Computed values

At the r²SCAN level, a Zr atom (bonded to 6 O at 2.04 to 2.34 Å and 1 F at 2.24 Å; bonded to the added F; 2.9 Å into the orthorhombic Hf0.5Zr0.5O2 from the electrode's outer plane that the polarization points away from) at F on O's site (1.3 Å outside the electrode's outer plane that the polarization points away from) in a stack of orthorhombic Hf0.5Zr0.5O2 between TiN(111) electrodes with 5.6 more O per nm² (remark: one small model of the interface; the oxide has a head-to-head domain wall) shows a Bader atomic charge Q_B(Zr) in the electronic ground state of 2.67 e.
According to a collision-limit estimate on r2SCAN-D4//PBE0-D3(BJ) with Lindemann falloff, the gas-phase reaction WOI3 → WOI2 + I (remark: not checked against measurements) has a lg(k_upper / s⁻¹) at 300 °C, 100 Pa of N2 of -7.6.